DFT results

At the r²SCAN+rVV10 level, ordered Sr0.5Ca0.5Te0.5Se0.5 [No. 129] shows a modulus of rigidity of 29 GPa and a modulus of elasticity in tension of 71 GPa. At the r²SCAN+U level, LiMg2AlV4O8 [No. 21] shows a modulus of rigidity of 114 GPa and a modulus of elasticity in tension of 282 GPa.